First-principles data

CoCr, thin (110)-oriented layer, approximately 9 Å thick, {100} in cubic notation, with manganese replacing the outermost chromium
functional: DFT-PBEsol
remark: doubtful
average distance from each atom to its closest neighbor: 2.418 Å
height difference Δz between the highest and lowest atoms: 6.954 Å
nearest-neighbor distance between a substituted site and the rest of the film: 2.447 Å

SnZr₂GeO₈ in I4̄2m, #121
functional: MACE-MPA-0 (machine-learned potential)
average volume per atom: 11.3 Å³ per atom

Hg₅Se₂Te₃ in Imm2, #44, (100) slab, 4.6 Å thick
functional: DFT-PBE
electron affinity (EA): 4.01 eV

zirconium titanate in Pmma, #51, (100) slab, 7.8 Å thick
functional: DFT-PBE
E_vac − E_VBM: 6.51 eV

3C-silver, (111) slab, 4.7 Å thick
functional: SCC-DFTB (tight binding)
electronic DOS in a window of about ±0.2 eV centered on the Fermi energy: 0.348 states/eV per atom

Ca₃AsPO₈ in R3m, #160
functional: PBE+D3(BJ)
remark: doubtful
directionally averaged hole effective mass (harmonic mean): 2.418 m_e

SnSi3C4 in P3m1, neutral Sn vacancy, 32-atom cell, from the pure elements
functional: DFT (LDA)
remark: doubtful: it includes the strain energy of another functional's geometry
energy of formation: 4.99 eV

Mo₃SeS₅, 2D sheet
functional: GFN1-xTB (tight binding)
theoretical bandgap energy: 1.26 eV

GaInN₂ in P3m1, #156, neutral H interstitial (Hᵢ), vs. pure elements, 36 atoms/cell
functional: DFT-PBEsol
remark: doubtful: it includes the strain energy of another functional's geometry
energy of formation: 0.99 eV

Cu3Au-type Cu₃Pd, (111) slab, 6.3 Å thick
functional: DFT-PBE
remark: doubtful: it includes the strain energy of another functional's geometry
surface formation energy: 1.25 J/m2

gallium(II) sulfide in P6₃mc, #186, neutral S monovacancy (V_{S}) (site 4 of 4), 48-atom simulation cell
functional: PBE+D3(BJ)
avg. 1NN radial relaxation around the defect (+ outward, − inward): -0.304 Å
maximum host-atom displacement Δr_max: 0.305 Å

ZnMgO₂ in Cm, #8, (010) slab, 4.9 Å thick
functional: DFT-PBEsol
E_vac − E_VBM: 5.65 eV

Al₄GaSb₅ in R3m, #160, (112̄0) slab, 6.6 Å thick
functional: DFT (LDA)
E_vac − E_VBM: 4.92 eV

Al₅YN₆ in C2/m, #12
functional: BLYP
directionally averaged hole effective mass (harmonic mean): 0.542 m_e

MoSeTe in Pm, #6, 2D sheet, layer count 2
functional: PBE+D3(BJ)
energy of cleavage: 0.55 J/m2

ZnTl₂ICl₃ in P2₁, #4
functional: PET-OMAD-S (machine-learned potential)
ΔHf: -0.98 eV/atom

SnGeSb₄Se₈, 2D sheet
functional: rSCAN
remark: doubtful
electron affinity (EA): 5.46 eV

Sb3AsP4 in P1
functional: PBE+D3(BJ)
average volume per atom: 22.1 Å³ per atom

Hf₂GeSiO₈ in I4̄, #82, neutral O monovacancy (V_{O}) (next to 1 Si), vs. pure elements, 24 atoms/cell
functional: DFT (LDA)
remark: doubtful: it includes the strain energy of another functional's geometry
energy of formation: 6.73 eV

ZrHfN₂ in P4/nmm, #129, substitutional O impurity at the N site (O_{N}) (next to 5 Hf and 1 Zr), on 1 of 16 sublattice sites
functional: DFT-PBEsol
substitution energy E_sub: -1.01 eV

MgCdCu2O4 in Pm
functional: DFT-r2SCAN
magnetic moment: 0.24 μ_B/atom

Sn₂CuAgNi₄ in P4/mmm, #123, substitutional Sb impurity at the Sn site (Sb_{Sn}) (14-fold site), 25% Sb substitution
functional: AM05
electronic DOS in a window of about ±0.4 eV centered on the Fermi energy: 0.593 states/eV per atom

SnGeSeTe in R3m, #160, (112̄0) slab, 4.2 Å thick
functional: DFT-PBEsol
theoretical bandgap energy: 0.79 eV

MgGaInO₄ in R3m, #160, (112̄0) slab, 8.4 Å thick
functional: DFT-PBE
E_vac − E_VBM: 6.05 eV

β-Ge3N4 in P63/m, (0001) surface, 7.7 Å film
functional: DFT-PBEsol
surface formation energy: 2.17 J/m2

HZO in P2₁/m, #11, (010) slab, 7.1 Å thick
functional: DFT-PBE
theoretical bandgap energy: 3.52 eV

Zn₂SeTe in P3m1, #156
functional: DFT (LDA)
theoretical width of the largest electronic gap close to EF: 0.450 eV
theoretical HOMO-LUMO gap: 0.450 eV
observed: ZnSe0.5Te0.5 (alloy, F-43m): band gap 2.12 eV

CsAs₄F₁₃ in I4̄, #82
functional: DFT-r2SCAN
theoretical width of the largest electronic gap close to EF: 5.854 eV
theoretical HOMO-LUMO gap: 5.854 eV

GaAlSc₄N₆ in C2/m, #12
functional: DFT-r2SCAN
a: 5.431 Å
b-axis lattice constant: 9.218 Å
cell parameter along the c axis: 5.430 Å
D_calc: 4.707 g/cm3
average distance from each atom to its closest neighbor: 2.140 Å
lattice parameter β (conventional cell): 110.6 °

Zn₄CdS₅ in R3m, #160
functional: MACE-MPA-0 (machine-learned potential)
ΔHf: -0.76 eV/atom

SnMg₂SiN₄ in I4̄, #82
functional: PET-OMat-S (machine-learned potential)
ΔHf: -0.78 eV/atom

2H-SiC in P63mc, (11-20) surface, 7.7 Å film, hydrogen-capped
functional: WC
remark: doubtful: it includes the strain energy of another functional's geometry
surface energy referenced to the bulk and molecular H₂: -0.040 J/m2